Task: estimate the DFT-PBEsol result for a $\mathrm{In_{Ti}}$[0] center (6-fold site) in hexagonal InTi$_{3}$N$_{2}$ (P6$_{3}$/mmc) (48-atom supercell, elemental reference states).
Answer: defect formation energy 6.88 eV

Q: What does DFT-PBEsol give for a $\mathrm{H_{i}}$[0] center in monoclinic Zn$_{2}$Mg$_{7}$Ca$_{3}$ (C2/m) (36-atom supercell, elemental reference states) (remark: doubtful: the cell, or its vacuum, may be too small for this result)?
A: The defect formation energy is -0.47 eV.

Q: What does PET-MAD-S 1.6 (machine-learned potential) give for a $\mathrm{Vac_{Ag}}$[0] center in tetragonal In$_{4}$AgAu (P4/mmm) (24-atom supercell, elemental reference states)?
A: The defect formation energy is 0.42 eV.

Task: estimate the DFT-PBEsol result for a neutral S vacancy (next to 3 Cd and 1 Zn) in CdZn3S2Te2 (P3m1) (32-atom cell, from the pure elements).
Answer: defect formation energy 3.07 eV

Q: What does DFT-PBEsol give for a $\mathrm{Cs_{K}}$[0] center in rhombohedral CuK$_{2}$RbCs$_{2}$Sb$_{2}$ (R-3m) (32-atom supercell, elemental reference states)?
A: The defect formation energy is 0.14 eV.

Q: What does DFT (LDA) give for a neutral Te-on-S antisite in Pb4SSe2Te (P-1) (32-atom cell, from the pure elements) (remark: doubtful: it includes the strain energy of another functional's geometry)?
A: The defect formation energy is 0.25 eV.

Q: What does DFT-PBEsol give for a $\mathrm{Vac_{Mg}}$[0] center (next to 12 Cu, 1 In and 3 Mg) in monoclinic InCu$_{8}$Mg$_{3}$ (Cm) (36-atom supercell, elemental reference states)?
A: The defect formation energy is 1.76 eV.

Q: What does SevenNet-0 (machine-learned potential) give for a $\mathrm{C_{i}}$[0] center in orthorhombic Al$_{12}$WNb$_{2}$Ti (Cmm2) (48-atom supercell, elemental reference states)?
A: The defect formation energy is 0.69 eV.

Task: estimate the TM result for a $\mathrm{Vac_{Mg}}$[0] center (site 1 of 7) in orthorhombic SnNiMg$_{14}$ (Amm2) (32-atom supercell, elemental reference states) (remark: doubtful: it includes the strain energy of another functional's geometry).
Answer: defect formation energy 1.01 eV

Q: What does DFT (LDA) give for a $\mathrm{Mn_{i}}$[0] center in orthorhombic Sn$_{4}$MnMg (Fmmm) (24-atom supercell, elemental reference states) (remark: doubtful: it includes the strain energy of another functional's geometry)?
A: The defect formation energy is 0.86 eV.

Q: What does DFT-PBEsol give for a $\mathrm{B_{i}}$[0] center in hexagonal GaCuAg (P-6m2) (36-atom supercell, elemental reference states)?
A: The defect formation energy is 2.28 eV.

Task: estimate the DFT-PBEsol result for a $\mathrm{Vac_{Pt}}$[0] center (site 3 of 3) in tetragonal Al$_{3}$NiPt$_{4}$Y$_{2}$ (P-4m2) (30-atom supercell, elemental reference states).
Answer: defect formation energy 2.59 eV

Task: estimate the DFT-r2SCAN result for a neutral Pd-on-Sn antisite (site 2 of 3) in Sr2PdCu3Sn4 (P-4m2) (30-atom cell, from the pure elements).
Answer: defect formation energy -0.03 eV

Task: estimate the r²SCAN+rVV10 result for a neutral He interstitial in K2FeO6I (Fm-3m) (40-atom cell, from the pure elements) (remark: not the ground state).
Answer: defect formation energy 1.75 eV

Task: estimate the DFT-PBEsol result for a $\mathrm{Hg_{Sn}}$[0] center in triclinic SnHgS (P-1) (36-atom supercell, elemental reference states).
Answer: defect formation energy 0.59 eV

Task: estimate the r²SCAN+rVV10 result for a neutral Fe vacancy in RuFeTe4 (P2/m) (24-atom cell, from the pure elements).
Answer: defect formation energy 1.35 eV

Task: estimate the r²SCAN+D3(BJ) result for a $\mathrm{Vac_{S}}$[0] center (site 4 of 5) in trigonal Sn$_{3}$ZrS$_{5}$Se$_{3}$ (P3m1) (36-atom supercell, elemental reference states).
Answer: defect formation energy 1.76 eV

Q: What does DFT-PBEsol give for a neutral Sn-on-Zn antisite in ZnGa2SnO6 (P-3m1) (40-atom cell, from the pure elements) (remark: doubtful: two programs disagree under PBEsol)?
A: The defect formation energy is -0.54 eV.

Q: What does DFT-r2SCAN give for a neutral H interstitial in Pb4Cd3SeTe6 (P-1) (28-atom cell, from the pure elements)?
A: The defect formation energy is 1.33 eV.

Q: What does AM05 give for a $\mathrm{Vac_{Zr}}$[0] center (site 1 of 2) in rhombohedral GaZr$_{2}$N (R3m) (28-atom supercell, elemental reference states) (remark: doubtful: it includes the strain energy of another functional's geometry)?
A: The defect formation energy is 3.82 eV.

Q: What does PET-OMAD-S (machine-learned potential) give for a $\mathrm{Vac_{Nb}}$[0] center (site 1 of 3) in tetragonal W$_{2}$Nb$_{5}$ (I4/mmm) (35-atom cell, W-rich growth conditions)?
A: The defect formation energy is 2.75 eV.

Q: What does PET-OMat-S (machine-learned potential) give for a $\mathrm{Ga_{Ba}}$[0] center in hexagonal Ga$_{2}$Au$_{3}$Ba (P6/mmm) (36-atom supercell, elemental reference states)?
A: The defect formation energy is 1.99 eV.

Q: What does DFT-PBEsol give for a neutral Ga vacancy (site 2 of 2) in InGa2AlP4 (P1) (48-atom cell, from the pure elements) (remark: doubtful)?
A: The defect formation energy is 4.42 eV.

Q: What does MACE-MPA-0 (machine-learned potential) give for a $\mathrm{Zn_{Co}}$[0] center in tetragonal Zn$_{2}$PtCo (P4/mmm) (32-atom supercell, elemental reference states)?
A: The defect formation energy is -0.53 eV.

Task: estimate the vdW-DF3-opt2 result for a neutral H interstitial in Y3GeTe2 (P-3m1) (24-atom cell, from the pure elements) (remark: doubtful: it includes the strain energy of another functional's geometry).
Answer: defect formation energy 0.01 eV

Task: estimate the rev-vdW-DF2 result for a $\mathrm{Vac_{Pt}}$[0] center (next to 2 Pd, 8 Pt and 2 Ru) in tetragonal PdPt$_{6}$Ru (P4/mmm) (32-atom supercell, elemental reference states) (remark: doubtful: it includes the strain energy of another functional's geometry).
Answer: defect formation energy 1.27 eV

Task: estimate the N12 result for a $\mathrm{Sc_{Ga}}$[0] center (site 1 of 3) in orthorhombic Ga$_{5}$InSc$_{6}$ (Immm) (24-atom supercell, elemental reference states) (remark: doubtful: it includes the strain energy of another functional's geometry).
Answer: defect formation energy 0.90 eV

Q: What does MS1 give for a $\mathrm{C_{i}}$[0] center in tetragonal Pd$_{12}$Zr$_{3}$Mg (P4/mmm) (32-atom supercell, elemental reference states) (remark: doubtful: it includes the strain energy of another functional's geometry)?
A: The defect formation energy is 2.60 eV.

Q: What does MACE-MPA-0 (machine-learned potential) give for a $\mathrm{Vac_{Y}}$[0] center (7-fold site) in rhombohedral Ir$_{2}$RuY$_{4}$ (R-3m) (28-atom supercell, elemental reference states)?
A: The defect formation energy is 3.61 eV.

Q: What does PBEsol+D3(BJ) give for a neutral Te vacancy (site 2 of 3) in Mg2Zn2STe3 (Pm) (32-atom cell, from the pure elements) (remark: doubtful: it includes the strain energy of another functional's geometry)?
A: The defect formation energy is 3.39 eV.

Task: estimate the rVV10 result for a neutral Co vacancy in CoTeBr (Cm) (36-atom cell, from the pure elements) (remark: doubtful: it relaxed to a cell whose proportions differ from the given one's by over 8%).
Answer: defect formation energy 0.79 eV

Q: What does DFT-PBEsol give for neutral antisite vanadium on the Ti sublattice (site 2 of 2) in monoclinic V$_{2}$Ti$_{3}$C$_{5}$ (C2/m) (30-atom supercell, elemental reference states)?
A: The defect formation energy is 0.83 eV.